Computed values

At the r2SCAN+D3(BJ) level, monoclinic VSnPtSe6 in Cm (↑↓↑↓ spin stacking of (110) planes) (remark: doubtful: it includes the strain energy of another functional's geometry) shows an energy relative to the ferromagnetic start of 38.05 meV per V atom. At the PET-OMAD-S (machine-learned potential) level, CrB-type niobium monoboride in Cmcm (+2% uniaxial strain parallel to [100]) shows an energy relative to the unstrained cell of 4.933 meV/atom and a uniaxial stress, positive in tension of 7.310 GPa. According to PET-MAD-S 1.6 (machine-learned potential), rhombohedral Zr3VC3N in R3m has a formation energy of -1.16 eV per atom. According to DFT-r2SCAN, orthorhombic Rh3Zn in Imm2 (biaxially strained by -1.5% in the (100) plane) (remark: doubtful) has an energy relative to the unstrained cell of 9.016 meV/atom. According to PET-OMat-S (machine-learned potential), Al2GaPAs2 in Imm2 (+4.5% shear strain between [100] and [001]) has an energy relative to the unstrained cell of 7.819 meV/atom and a shear stress of 2.451 GPa. According to DFT-HSE06, trigonal Mg3Cd2ZnSe6 in P3m1 has a lattice constant a of 4.228 Å, a lattice constant c of 20.67 Å, a density of 4.343 g/cm³ and a mean distance to the nearest neighbour of 2.569 Å. Experiment gives InSe (phase not stated) a band gap of 1.2 eV. According to DFT (LDA), rock-salt InSe in Fm-3m has a calculated band gap of 0.00 eV. According to optPBE-vdW, orthorhombic Cu2ZnTiS2Se2 in Aem2 (remark: doubtful: it includes the strain energy of another functional's geometry) has a formation energy of -0.67 eV per atom. At the DFT-HSE06 level, Cu4Ge2Se3S3 in Pm (remark: doubtful: it includes the strain energy of another functional's geometry) shows a formation energy of -0.12 eV per atom. At the DFT (LDA) level, TaRh3B in Pm-3m (on the lattice of HfRh3B) shows a density of states within about 0.2 eV of the Fermi level of 1.369 states/eV per atom. At the DFT-PBEsol level, tetragonal Ba3Tb2O5Cl2 in I4/mmm (biaxially strained by -1.2% in the (110) plane) shows a strain normal to the (110) plane of 0.734 %. According to DFT-PBEsol, trirutile zinc tantalate has a lowest optical phonon at the zone centre (negative if imaginary) of 39.75 cm⁻¹, a mean electronic relative permittivity of 5.694, a long-wavelength refractive index (mean over directions) of 2.386 and a birefringence (extraordinary less ordinary index) of 0.078. At the r2SCAN+D3(BJ) level, trigonal WSSe in P3m1 (biaxially strained by +0.75% in the (0001) plane) shows a volume of 19.4 Å³ per atom. At the PBEsol0 level, triclinic C16H4Cl4N4 in P-1 shows a calculated band gap of 2.94 eV. According to vdW-DF3-opt1, trigonal Sn2PtS6 in P-3m1 has a formation energy of -0.52 eV per atom. At the MACE-MPA-0 (machine-learned potential) level, MnRhCoSi in F-43m (-2% biaxial strain in the (001) plane) shows an energy relative to the unstrained cell of 4.852 meV/atom and a mean in-plane stress, positive in tension of -2.882 GPa. At the DFT-r2SCAN level, tetragonal NdYIn2Al4 in P4/mmm shows a volume of 21.4 Å³ per atom. At the MACE-MPA-0 (machine-learned potential) level, cubic Hf4Se in Pm-3m shows a bulk modulus of 123 GPa. In experiments on unstrained MnCo2Si (Fm-3m), the saturation moment per atom is 1.27 μB (ground state). At the DFT (LDA) level, Heusler MnCo2Si in Fm-3m (biaxially strained by +1.2% in the (001) plane) shows a net magnetic moment of 1.25 μB per atom. At the PBEsol+D3 level, Mg8SeTe7 in Fmm2 (remark: doubtful: it includes the strain energy of another functional's geometry) shows a formation energy of -0.84 eV per atom. At the DFT-r2SCAN level, tetragonal MgBi2O6 in P-42_1m shows a shear modulus (Hill average) of 57.59 GPa, a Young's modulus (Hill average) of 150.7 GPa, an elastic constant C11 of 163.7 GPa, an elastic constant C12 of 118.6 GPa, an elastic constant C13 of 93.74 GPa and an elastic constant C33 of 252.9 GPa. At the DD-PBE0 level, orthorhombic Na6O2ClBr in Cmmm shows a calculated smallest direct gap of 4.822 eV. According to SevenNet-l3i5 (machine-learned potential), trigonal Mn5HgSe3Te3 in P3m1 has a lowest optical phonon at the zone centre (negative if imaginary) of 17.04 cm⁻¹. At the DFT-PBEsol level, hexagonal ScNbNi4Al2 in P-6m2 shows a bulk modulus of 157 GPa. According to v2-sregTM, Co3AuAl4 in P3m1 has a net magnetic moment of 0.55 μB per atom. According to DFT-r2SCAN, monoclinic Cs2TiF2Br4 in C2/m (remark: doubtful) has a hole mass (harmonic mean over directions) of 1.391 m_e. According to PBEsol+DMFT, MnFe2Si in Fm-3m (-1.5% biaxial strain in the (001) plane) has a largest lasting moment of a d shell in the paramagnet of 2.654 μB and a largest instantaneous moment of a d shell of 3.005 μB. At the DFT-PBEsol level, Cu2AuIn4 in C2/m shows a formation energy of -0.07 eV per atom. According to DFT-PBEsol, rhombohedral Rb4CdAs2 in R-3m has a calculated band gap of 0.51 eV. At the DFT-r2SCAN level, orthorhombic SrV10O15 in Cmce (+2% uniaxial strain parallel to [010]) (remark: doubtful) shows a lowest optical phonon at the zone centre (negative if imaginary) of 38.59 cm⁻¹. At the sX-LDA level, TiFeN in P4/nmm (spins parallel) shows a net magnetic moment of 1.02 μB per atom. At the DFT-r2SCAN level, monoclinic indium tantalate (biaxially strained by -1% in the (001) plane) shows an energy relative to the unstrained cell of 2.584 meV/atom and a mean in-plane stress, positive in tension of -3.145 GPa.